compound & symmetry & case & functional & result \\
\hline
Li2TaNbO6 & C2 & +1% uniaxial strain along [001] & GGA-PBEsol & energy relative to the unstrained structure 0.155 meV/atom; uniaxial stress (+ tensile, − compressive) 0.968 GPa \\
MgZnO2 & Pmma & +2% biaxial strain in the (100) plane, other dimensions held & PBE+D3(BJ) & energy relative to the unstrained structure 8.288 meV/atom; average in-plane stress (tensile positive) 5.827 GPa \\
Ga5P2As3 & R3m & +2.25% uniaxial strain along [11-20] & PET-OMAD-S+D3(BJ) (machine-learned potential) & energy relative to the unstrained structure 3.291 meV/atom; uniaxial stress (+ tensile, − compressive) 2.248 GPa \\
Cu2GaMnTe4 & #82 & (001) biaxial strain, ε∥ = +1.6%, ε⊥ = 0 & PET-OMat-S (machine-learned potential) & energy relative to the unstrained structure 4.312 meV/atom; average in-plane stress (tensile positive) 1.498 GPa \\
ordered NaCl$_{0.8}$Br$_{0.2}$ & #166 & under biaxial strain of +2.4% in the (0001) plane & PET-MAD-S 1.6+D3(BJ) (machine-learned potential) & energy relative to the unstrained structure 3.366 meV/atom; average in-plane stress (tensile positive) 0.969 GPa \\
GaAl$_{2}$As$_{3}$ & #156 & under biaxial strain of -1% in the (11$\bar{2}$0) plane & GFN1-xTB (tight binding) & energy relative to the unstrained structure 1.633 meV/atom; average in-plane stress (tensile positive) -1.175 GPa \\
LiBaAs & #187 & under biaxial strain of +1.2% in the (0001) plane & SevenNet-l3i5 (machine-learned potential) & energy relative to the unstrained structure 1.881 meV/atom; average in-plane stress (tensile positive) 0.885 GPa \\
GeSiO4 & Cmmm & +1.2% uniaxial strain along [001] & GGA-PBEsol & energy relative to the unstrained structure 1.838 meV/atom; uniaxial stress (+ tensile, − compressive) 5.788 GPa \\
TiW$_{3}$C$_{2}$N$_{2}$ & #156 & ε_[1$\bar{1}$00] = -0.8%, uniaxial & PET-OMAD-S (machine-learned potential) & energy relative to the unstrained structure 0.978 meV/atom; uniaxial stress (+ tensile, − compressive) -3.999 GPa \\
In2GaAlSb4 & Pmm2 & -1% biaxial strain in the (001) plane & SevenNet-l3i5 (machine-learned potential) & energy relative to the unstrained structure 1.051 meV/atom; average in-plane stress (tensile positive) -0.509 GPa \\
BiTeCl & #186 & under biaxial strain of +2% in the (0001) plane, other dimensions fixed & revPBE+D3(BJ) & energy relative to the unstrained structure 5.940 meV/atom; average in-plane stress (tensile positive) 1.445 GPa \\
GaAlSb2 & Pm & +0.8% uniaxial strain along [010] & CHGNet 0.3.0 (machine-learned potential) & energy relative to the unstrained structure 0.095 meV/atom; uniaxial stress (+ tensile, − compressive) 0.098 GPa \\
ScAlGa$_{6}$O$_{12}$ & #1 & under biaxial strain of +1.5% in the (001) plane & GGA-PBE & energy relative to the unstrained structure 4.040 meV/atom; average in-plane stress (tensile positive) 3.924 GPa \\
Y$_{2}$O$_{3}$ & #114 & under biaxial strain of +2.4% in the (110) plane & GGA-PBEsol & energy relative to the unstrained structure 7.326 meV/atom; average in-plane stress (tensile positive) 2.970 GPa \\
ScInAl$_{2}$O$_{6}$ & #146 & under biaxial strain of +2% in the (10$\bar{1}$0) plane & SevenNet-0 (machine-learned potential) & energy relative to the unstrained structure 7.040 meV/atom; average in-plane stress (tensile positive) 5.352 GPa \\
TaNb$_{2}$MoCo$_{8}$ & #160 & under biaxial strain of +1% in the (0001) plane & MACE-MPA-0 (machine-learned potential) & energy relative to the unstrained structure 2.657 meV/atom; average in-plane stress (tensile positive) 3.351 GPa \\